r²SCAN predicts that the (21-31) surface of TbNi2Ir3 [P6/mmm] (no spin) has a work function φ of 4.5 eV.